First-principles data

## Sn<sub>2</sub>Si<sub>4</sub>CGe<sub>5</sub> [R3, rhombohedral], neutral Si vacancy defect (next to 4 Ge), 24 atoms/cell
rVV10 results
density of states within about 0.4 eV of the Fermi level: 0.254 states/eV per atom

## Sr<sub>2</sub>CoCuP<sub>2</sub> [P-6m2, hexagonal], (11-20) facet, 7.8 Å thick film
r²SCAN results
calculated band gap: 0.17 eV

## B1 CeN, substitutional P on the N site, 25% P substitution
AM05 results
remark: doubtful
net spin moment of the cell: 0.001 μB

## Ti3Rh2In3 [P-62m], neutral In vacancy, 24-atom cell
r²SCAN results
density of states within about 0.4 eV of the Fermi level: 0.681 states/eV per atom

## NiSn<sub>2</sub> [Pnma, orthorhombic], (010) facet, 8.0 Å thick film
r²SCAN results
surface energy: 0.83 J/m2

## Mg<sub>3</sub>La<sub>4</sub>Ge [P4/mmm, tetragonal], (110) facet, 13.9 Å thick film
HSE06 results
density of states within about 0.2 eV of the Fermi level: 0.707 states/eV per atom

## Y<sub>4</sub>PtIn<sub>3</sub> [P4/mmm, tetragonal]
HSE06 results
remark: doubtful: it includes the strain energy of another functional's geometry
energy of formation: -0.79 eV/atom

## L12 CrNi3 [Pm-3m]
HSE06 results
density of states within about 0.4 eV of the Fermi level: 0.454 states/eV per atom
spin polarisation near the Fermi level: 67.91 %
largest spin moment on one atom: 3.376 μB

## RbScTe<sub>2</sub> [P6<sub>3</sub>/mmc, hexagonal], (11-20) facet, 10.6 Å thick film
MACE-MPA-0+D3(BJ) (machine-learned potential) results
surface energy: 0.58 J/m2

## La<sub>2</sub>PdGe<sub>2</sub> [C2/m, monoclinic], (010) facet, 8.8 Å thick film
HSE06 results
remark: doubtful: it includes the strain energy of another functional's geometry
surface energy: 1.20 J/m2

## MnFeGe [Pnma]
HISS results
calculated band gap: 0.00 eV

## NbVI<sub>6</sub> [P-31m, trigonal], neutral Ar in an interstitial position, 24 atoms/cell
r2SCAN+D3(BJ) results
largest spin moment on one atom: 2.529 μB